Relaxed structures from a DFT study of Ta on In's site in InAl3As4 (P-43m)

They can include metastable forms and reference structures, such as a clean host or a free molecule. Learned potentials proposed many of the starting structures, and made any amorphous part.

A periodic cell (Al18As24In5Ta, charge -2, net moment 4 μB), relaxed in HSE06:
48
Lattice="-5.7807 -5.7807 5.7807 -5.7807 5.7807 5.7807 -5.7807 0 -11.5614" pbc="T T T"
As -7.301 1.51 -7.291
Al -8.701 -2.936 -5.777
In -5.783 0.012 -5.8
Al -8.689 2.928 -5.804
As -10.08 -4.34 -4.302
As -7.297 -1.5 -4.299
As -10.057 1.52 -4.288
Al -11.553 -2.93 -2.924
Al -5.798 -2.876 -2.891
Al -14.453 -0.014 -2.881
Al -8.675 0.014 -2.906
Al -2.876 0.012 -2.879
Al -11.573 2.925 -2.917
As -7.287 -4.269 -1.494
As -10.061 -1.503 -1.522
As -4.274 -1.506 -1.516
As -13.057 1.506 -1.518
As -7.279 1.516 -1.513
As -10.047 4.276 -1.511
Al -8.665 -2.863 0.001
In -11.565 -0.002 -0.01
In -5.77 0.002 -0.002
Al -8.671 2.893 -0.001
As -10.053 -4.268 1.49
As -13.064 -1.504 1.509
As -7.268 -1.499 1.517
As -1.494 -1.452 1.493
As -10.065 1.514 1.508
As -4.284 1.51 1.514
As -7.292 4.277 1.503
Al -11.546 -2.878 2.882
Al -5.782 -2.936 2.918
Al -14.464 0.013 2.873
Al -8.661 0.015 2.896
Al -2.888 -0.012 2.876
Al -5.77 2.928 2.914
As -7.26 -4.338 4.294
As -10.042 -1.501 4.285
As -4.271 -1.521 4.271
As -7.285 1.52 4.285
Al -8.641 -2.93 5.77
In -11.554 0.007 5.789
In -5.777 -0.021 5.774
Al -8.653 2.928 5.801
Ta -5.783 5.761 5.78
As -7.283 -1.516 7.281
As -10.037 1.504 7.284
As -10.068 -1.448 10.067

A periodic cell (Al18As24In5Ta, charge +2), relaxed in DD-RSH-CAM with forces of up to 0.10 eV/Å left:
48
Lattice="-5.7807 -5.7807 5.7807 -5.7807 5.7807 5.7807 -5.7807 0 -11.5614" pbc="T T T"
Al -8.682 0.068 -8.656
As -7.296 1.524 -7.256
Ta -11.565 -5.754 -5.775
Al -8.646 -2.871 -5.838
In -5.786 -0.005 -5.753
Al -8.661 2.896 -5.72
As -10.123 -4.328 -4.34
As -7.302 -1.533 -4.275
As -10.048 1.489 -4.275
Al -11.613 -2.87 -2.871
Al -8.662 -0.015 -2.889
Al -2.908 -0.045 -2.906
Al -11.493 2.895 -2.888
Al -5.782 2.872 -2.88
As -7.296 -4.277 -1.532
As -10.037 -1.541 -1.528
As -4.302 -1.498 -1.507
As -13.041 1.529 -1.532
As -7.291 1.494 -1.504
As -10.053 4.291 -1.488
Al -8.669 -2.919 -0.002
In -11.53 -0.005 -0.031
In -5.804 -0.006 0.018
Al -8.669 2.879 -0.002
As -1.433 -1.425 1.428
As -10.044 -4.278 1.525
As -13.033 -1.495 1.498
As -7.298 -1.537 1.52
As -10.047 1.494 1.497
As -4.302 1.528 1.525
As -7.284 4.294 1.48
Al -5.73 -2.872 2.864
Al -14.429 -0.046 2.897
Al -8.677 -0.016 2.882
Al -11.559 2.871 2.872
Al -5.848 2.897 2.88
As -7.217 -4.332 4.339
As -10.036 -1.536 4.268
As -4.257 -1.488 4.253
As -7.29 1.489 4.267
In -11.549 -0.004 5.743
Al -8.678 2.892 5.715
Al -8.692 -2.871 5.834
In -5.776 0.009 5.774
As -7.299 -1.48 7.298
As -10.044 1.522 7.255
Al -8.658 0.066 8.65
As -10.136 -1.419 10.134

A periodic cell (Al18As24In5Ta, charge +1, net moment 1 μB), relaxed in DD-RSH-CAM:
48
Lattice="-5.7807 -5.7807 5.7807 -5.7807 5.7807 5.7807 -5.7807 0 -11.5614" pbc="T T T"
Al -8.654 0.034 -8.686
As -7.271 1.504 -7.281
As -10.111 4.312 -7.213
Al -8.643 -2.872 -5.828
In -5.757 -0.002 -5.773
Al -8.654 2.882 -5.764
As -10.095 -4.299 -4.363
As -7.284 -1.512 -4.292
As -10.038 1.49 -4.283
Al -11.582 -2.887 -2.899
Al -8.656 -0.01 -2.895
Al -2.882 -0.025 -2.887
Al -11.517 2.893 -2.909
Al -5.772 2.883 -2.888
As -7.301 -4.274 -1.543
As -10.041 -1.53 -1.531
As -4.284 -1.511 -1.513
As -13.045 1.52 -1.535
As -7.279 1.499 -1.509
As -10.043 4.281 -1.514
Al -8.664 -2.905 -0.01
In -11.542 -0.007 -0.032
In -5.782 -0.006 0.007
Al -8.663 2.887 -0.01
As -10.03 -4.275 1.521
As -13.041 -1.508 1.49
As -7.285 -1.527 1.508
As -10.049 1.499 1.488
As -4.285 1.521 1.514
As -7.282 4.284 1.491
Al -5.749 -2.889 2.876
Al -14.446 -0.026 2.863
Al -8.672 -0.011 2.873
Al -11.558 2.883 2.865
Al -5.813 2.895 2.888
As -4.251 -1.49 4.243
As -7.233 -4.302 4.344
As -10.042 -1.515 4.269
As -7.29 1.489 4.263
In -11.568 -0.002 5.746
Al -8.675 2.879 5.745
Ta -5.776 -5.764 5.776
Al -8.682 -2.872 5.808
In -5.771 0.003 5.767
As -7.224 4.309 7.198
As -7.295 -1.483 7.294
As -10.058 1.5 7.263
Al -8.674 0.033 8.667

A periodic cell (Al18As24In5Ta, net moment 2 μB), relaxed in DD-RSH-CAM:
48
Lattice="-5.7807 -5.7807 5.7807 -5.7807 5.7807 5.7807 -5.7807 0 -11.5614" pbc="T T T"
As -7.287 1.514 -7.285
Al -8.674 -2.892 -5.791
In -5.776 -0.001 -5.789
Al -8.678 2.899 -5.783
As -10.093 -4.311 -4.32
As -7.287 -1.508 -4.285
As -10.052 1.506 -4.276
Al -11.565 -2.894 -2.904
Al -8.669 -0.003 -2.896
Al -2.884 0.004 -2.886
Al -11.558 2.9 -2.903
As -7.291 -4.276 -1.511
As -10.055 -1.513 -1.515
As -4.271 -1.511 -1.513
As -13.061 1.513 -1.514
As -7.285 1.504 -1.509
As -10.048 4.275 -1.513
Al -8.669 -2.892 -0.002
In -11.56 -0.002 -0.008
In -5.774 -0.002 -0.003
Al -8.669 2.893 -0.002
As -10.05 -4.276 1.504
As -13.065 -1.507 1.505
As -7.282 -1.509 1.506
As -1.468 -1.461 1.464
As -10.054 1.505 1.503
As -4.28 1.513 1.51
As -7.289 4.279 1.505
Al -11.558 -2.891 2.888
Al -5.777 -2.894 2.896
Al -14.455 0.003 2.878
Al -8.67 -0.003 2.889
Al -2.885 0.008 2.886
Al -11.564 2.889 2.885
Al -5.783 2.902 2.897
As -7.248 -4.311 4.315
As -10.05 -1.511 4.277
As -4.269 -1.499 4.268
As -7.287 1.506 4.271
Ta -5.781 -5.774 5.781
Al -8.665 -2.893 5.786
In -11.559 -0.001 5.778
In -5.778 0.004 5.776
Al -8.662 2.897 5.779
As -7.289 -1.495 7.286
As -10.054 1.512 7.281
Al -8.674 0.009 8.67
As -10.094 -1.459 10.094

A periodic cell (Al18As24In5Ta, charge -1, net moment 3 μB), relaxed in DD-RSH-CAM:
48
Lattice="-5.7807 -5.7807 5.7807 -5.7807 5.7807 5.7807 -5.7807 0 -11.5614" pbc="T T T"
As -10.05 -1.503 -7.289
As -7.283 1.509 -7.296
Al -8.695 -2.918 -5.783
In -5.774 0.005 -5.792
Al -8.674 2.899 -5.8
As -10.094 -4.334 -4.337
As -7.296 -1.499 -4.297
As -10.052 1.515 -4.281
Al -11.555 -2.922 -2.937
Al -5.792 -2.873 -2.898
Al -14.453 0.01 -2.883
Al -8.671 0.006 -2.897
Al -2.884 0.02 -2.874
Al -11.571 2.903 -2.908
As -7.291 -4.265 -1.508
As -15.837 -1.455 -1.49
As -10.063 -1.511 -1.526
As -4.275 -1.509 -1.509
As -13.059 1.511 -1.51
As -7.282 1.517 -1.514
As -10.047 4.278 -1.522
Al -8.666 -2.863 -0.003
In -11.555 0 -0.009
In -5.779 0.003 -0.001
Al -8.67 2.903 -0.003
As -10.046 -4.264 1.499
As -13.063 -1.507 1.502
As -7.268 -1.509 1.518
As -1.511 -1.465 1.492
As -10.056 1.516 1.507
As -4.283 1.516 1.507
As -7.293 4.282 1.513
Al -11.548 -2.873 2.887
Al -5.781 -2.925 2.93
Al -14.455 0.019 2.868
Al -8.666 0.005 2.888
Al -2.889 0.012 2.879
Al -5.771 2.909 2.906
As -7.243 -4.333 4.33
As -10.04 -1.504 4.285
As -7.29 1.515 4.276
Al -8.643 -2.916 5.777
In -11.562 0.001 5.779
In -5.778 -0.005 5.775
Al -8.671 2.895 5.795
Ta -5.787 5.727 5.786
As -7.286 -1.498 7.282
As -10.059 1.504 7.291

A periodic cell (Al18As24In5Ta, charge -2, net moment 4 μB), relaxed in DD-RSH-CAM:
48
Lattice="-5.7807 -5.7807 5.7807 -5.7807 5.7807 5.7807 -5.7807 0 -11.5614" pbc="T T T"
As -7.302 1.511 -7.292
Al -8.7 -2.935 -5.778
In -5.784 0.012 -5.799
Al -8.689 2.928 -5.803
As -10.082 -4.342 -4.305
As -7.299 -1.501 -4.297
As -10.057 1.521 -4.288
Al -11.553 -2.93 -2.925
Al -5.798 -2.877 -2.891
Al -14.452 -0.014 -2.881
Al -8.675 0.015 -2.906
Al -2.876 0.012 -2.879
Al -11.572 2.926 -2.917
As -7.289 -4.268 -1.495
As -10.059 -1.505 -1.524
As -4.274 -1.507 -1.517
As -13.058 1.507 -1.52
As -7.279 1.516 -1.512
As -10.047 4.276 -1.511
Al -8.665 -2.864 0.001
In -11.564 -0.002 -0.011
In -5.77 0.003 0
Al -8.671 2.893 -0.001
As -10.052 -4.266 1.492
As -13.064 -1.504 1.509
As -7.269 -1.5 1.519
As -1.494 -1.45 1.491
As -10.065 1.514 1.508
As -4.283 1.512 1.516
As -7.293 4.278 1.503
Al -11.547 -2.878 2.883
Al -5.781 -2.936 2.918
Al -14.464 0.012 2.873
Al -8.661 0.016 2.896
Al -2.888 -0.012 2.877
Al -5.771 2.928 2.915
As -7.257 -4.34 4.297
As -10.04 -1.503 4.283
As -4.27 -1.522 4.27
As -7.285 1.521 4.285
Al -8.641 -2.93 5.77
In -11.553 0.007 5.787
In -5.777 -0.021 5.774
Al -8.654 2.927 5.8
Ta -5.784 5.76 5.781
As -7.284 -1.517 7.282
As -10.037 1.505 7.285
As -10.07 -1.444 10.07
